Computed values

chalcopyrite MgSnAs2 (I-42d) by AMSET without the carriers' screening of phonons (r2SCAN's bands fitted to HSE06's, with spin-orbit coupling) => peak power factor with electrons at 600 K by AMSET along the best axis 8.6 μW/(cm K²), conductivity with 10¹⁹ electrons per cm³ at 600 K by AMSET 493 S/cm, mobility with 10¹⁹ electrons per cm³ at 600 K by AMSET 307 cm²/(V s)
mercury beryllium telluride (Hg₂BeTe₃) (Cmc2₁, No. 36) by AMSET without the carriers' screening of phonons (r2SCAN's bands fitted to HSE06's, with spin-orbit coupling) => peak power factor with electrons at 600 K by AMSET along the best axis 4.7 μW/(cm K²), conductivity with 10¹⁹ electrons per cm³ at 600 K by AMSET 287 S/cm, mobility with 10¹⁹ electrons per cm³ at 600 K by AMSET 179 cm²/(V s)